{"compound": "In2GaAl5N8", "space_group": "P3m1", "method": "DFT-PBE", "lattice parameter a [Å]": 3.241, "c [Å]": 21.19}